DFT-r2SCAN run on AgCu₃ (space group C2/m) finished: mean imaginary dielectric constant ε₂ due to interband transitions at wavelengths of 800 to 2500 nm = 5.6
DFT-r2SCAN run on InPd₆Sb (space group P4/mmm) finished: mean imaginary dielectric constant ε₂ due to interband transitions at wavelengths of 800 to 2500 nm = 50
DFT-r2SCAN run on Ni₃La₂Si₆ (space group Cmmm) finished: mean imaginary dielectric constant ε₂ due to interband transitions at wavelengths of 800 to 2500 nm = 29
DFT-r2SCAN run on FeTiSi (space group Amm2) finished: mean imaginary dielectric constant ε₂ due to interband transitions at wavelengths of 800 to 2500 nm = 34